Computed values

PBEsol gives C15 TaCo2 a DOS within ~0.2 eV of E_F of 1.400 states/eV per atom, a spin polarization around the Fermi energy of -16.27 %, a Voigt–Reuss–Hill shear modulus of 139.4 GPa, an isotropic Young's modulus in the Voigt–Reuss–Hill (VRH) scheme of 357.1 GPa, a C11 of 427.6 GPa and a C12 of 193.5 GPa. r2SCAN predicts that Hf3ZrBi2P2 [#156] has a DOS within ~0.2 eV of E_F of 0.256 states/eV per atom, a Voigt–Reuss–Hill shear modulus of 68.98 GPa, an isotropic Young's modulus in the Voigt–Reuss–Hill (VRH) scheme of 173.2 GPa, a C11 of 181.1 GPa, a C12 of 74.01 GPa and a C13 of 89.11 GPa. WC predicts that stannite copper iron tin sulfide (remark: not the ground state) has a DOS within ~0.2 eV of E_F of 0.392 states/eV per atom, a spin polarization around the Fermi energy of -47.85 % and a largest local magnetic moment (spin contribution) of 2.844 Bohr magnetons. SCAN predicts that dinickel boride [#140] has a DOS within ~0.2 eV of E_F of 0.573 states/eV per atom. HSE06 gives cubic perovskite BaFeO3 (ε_[001] = +1.2%, uniaxial) a DOS within ~0.2 eV of E_F of 0.075 states/eV per atom, a spin polarization around the Fermi energy of 99.98 % and a largest local magnetic moment (spin contribution) of 3.754 Bohr magnetons. LDA gives Ag4In3 [#139] (at p = 20 GPa) a DOS within ~0.2 eV of E_F of 0.251 states/eV per atom. r2SCAN predicts that Fe7Ir [I4/mmm] has a DOS within ~0.2 eV of E_F of 0.592 states/eV per atom, a spin polarization around the Fermi energy of -26.07 % and a largest local magnetic moment (spin contribution) of 2.832 Bohr magnetons. BLYP gives Li6Cu2In [#71] (using the Cu2Au6In cell parameters) a DOS within ~0.2 eV of E_F of 0.353 states/eV per atom. rev-vdW-DF2 predicts that HfPt2S2Se4 [#156] (-2.4% biaxial strain in (0001), no Poisson relaxation) has a DOS within ~0.2 eV of E_F of 0.090 states/eV per atom, a strain energy E_s of 15.69 meV/atom and an average of the two in-plane principal stresses (tension taken as positive) of -4.936 GPa. BLYP predicts that TaNbW2C3 [#160] has a DOS within ~0.2 eV of E_F of 0.441 states/eV per atom. r2SCAN gives Ca3TaO6 [#12] (biaxially strained by +1.5% in the (100) plane) a DOS within ~0.2 eV of E_F of 0.936 states/eV per atom, a strain energy E_s of 3.729 meV/atom and an average of the two in-plane principal stresses (tension taken as positive) of 3.030 GPa. PBEsol predicts that Mn4C [#221] (remark: doubtful) has a DOS within ~0.2 eV of E_F of 0.791 states/eV per atom, a spin polarization around the Fermi energy of 47.60 %, a Voigt–Reuss–Hill shear modulus of 167.6 GPa, an isotropic Young's modulus in the Voigt–Reuss–Hill (VRH) scheme of 404.4 GPa, a C11 of 542.9 GPa and a C12 of 72.71 GPa. PBEsol predicts that RuCo2CuAl4 [I4/mmm] has a DOS within ~0.2 eV of E_F of 0.371 states/eV per atom. LAK gives RuPd3Ir2Si3 [Amm2] a DOS within ~0.2 eV of E_F of 0.490 states/eV per atom. MS1 predicts that BeCdPb2As4 [#82] (ε_[110] = -3.6%, uniaxial) has a DOS within ~0.2 eV of E_F of 0.064 states/eV per atom. GW (G0W0@PBEsol) predicts that Pd3In [#221] (biaxially strained by +3.6% in the (110) plane) has a DOS within ~0.2 eV of E_F of 0.885 states/eV per atom and an avg. Fermi velocity v_F of 3.373 10⁵ m/s. HSE06 gives UNi2P2 [#139] a DOS within ~0.2 eV of E_F of 0.335 states/eV per atom, a spin polarization around the Fermi energy of 17.89 % and a largest local magnetic moment (spin contribution) of 2.018 Bohr magnetons. optB86b-vdW gives Ag4CuAl3 [#10] a DOS within ~0.2 eV of E_F of 0.266 states/eV per atom. WC gives V2ZrTiSi4 [#6] a DOS within ~0.2 eV of E_F of 0.682 states/eV per atom. AM05 gives La4AgAuSn4 [#8] a DOS within ~0.2 eV of E_F of 0.807 states/eV per atom. vdW-DF-C09 predicts that FeHgO [#12] (spin-paired calculation) has a DOS within ~0.2 eV of E_F of 0.925 states/eV per atom. PBEsol predicts that MnB2 [R-3m] has a DOS within ~0.2 eV of E_F of 0.595 states/eV per atom. TASK gives NiAgPd3Al [#187] (remark: doubtful) a DOS within ~0.2 eV of E_F of 0.354 states/eV per atom. vdW-DF3-opt1 predicts that LiIrPb2O6 [R3] has a DOS within ~0.2 eV of E_F of 0.492 states/eV per atom. r2SCAN gives iron monosilicide [#14] (ε_[100] = -0.8%, uniaxial) a DOS within ~0.2 eV of E_F of 0.482 states/eV per atom, a spin polarization around the Fermi energy of -79.26 %, a largest local magnetic moment (spin contribution) of 1.117 Bohr magnetons, a strain energy E_s of 0.854 meV/atom and a uniaxial stress (tension positive) of -3.212 GPa. PBEsol predicts that Hf2FeIr3 [#65] has a DOS within ~0.2 eV of E_F of 0.761 states/eV per atom, a spin polarization around the Fermi energy of -38.35 %, a Voigt–Reuss–Hill shear modulus of 93.35 GPa, an isotropic Young's modulus in the Voigt–Reuss–Hill (VRH) scheme of 246.9 GPa, a largest local magnetic moment (spin contribution) of 2.110 Bohr magnetons and a Poisson's ratio from the Hill-averaged bulk and shear moduli of 0.323. PBEsol gives NdSb2O4Cl [P4/mmm] a DOS within ~0.2 eV of E_F of 0.777 states/eV per atom, a spin polarization around the Fermi energy of 97.25 %, a Voigt–Reuss–Hill shear modulus of 41.49 GPa, an isotropic Young's modulus in the Voigt–Reuss–Hill (VRH) scheme of 107.0 GPa, a C11 of 183.8 GPa and a C12 of 92.85 GPa. PBEsol predicts that L12 Pt3In [Pm-3m] (+1.6% uniaxial strain along [110]) has a DOS within ~0.2 eV of E_F of 0.747 states/eV per atom, an avg. Fermi velocity v_F of 3.956 10⁵ m/s, a strain energy E_s of 2.529 meV/atom and a uniaxial stress (tension positive) of 3.017 GPa. rev-vdW-DF2 predicts that tin ditelluride [#186] has a DOS within ~0.2 eV of E_F of 0.585 states/eV per atom. PBEsol predicts that PtAgCuAl [Pmmm] has a DOS within ~0.2 eV of E_F of 0.377 states/eV per atom and an avg. Fermi velocity v_F of 6.915 10⁵ m/s. optB88-vdW gives Ca2Ir4ZnSi3 [P-4m2] (on the lattice of Ca2Ir4ZnGe3) a DOS within ~0.2 eV of E_F of 0.344 states/eV per atom. PBEsol gives Au2TeS [Cmc21] a DOS within ~0.2 eV of E_F of 0.264 states/eV per atom.